According to rev-vdW-DF2, the band of the Si-O stretch of OH bonded to Si (mixed with the motion of the slab's own bonds; 2 modes per cell) at the reacting site after the step O-H* + BCl3 → O-BCl2* + HCl on alpha-cristobalite SiO2 (101) surface carrying 4.9 × 10¹⁴ single silanols/cm² (simulation cell of 1.6 nm²) (remark: not checked against measurements; the product may have lower forms) has a per-cell infrared absorption intensity for light polarized normal to the surface of 21 km/mol.